InBr in Cmcm, -4.5% biaxial strain in the (010) plane | PET-OMAD-S+D3(BJ) (machine-learned potential) (remark: without LO-TO splitting) | highest-frequency Γ mode without LO–TO splitting: 104 cm-1
monoclinic NaHO | GGA-PBEsol | bulk modulus B: 29 GPa
NiCu in P3m1 | rSCAN | calculated energy band gap: 0.00 eV
In2Te3 in P3m1 | HSE06+D3(BJ) | calculated energy band gap: 0.00 eV; vs experimental value: In2Te3 (sphalerite, high-temperature, F-43m): band gap = 1.0 eV (298 K, approximate)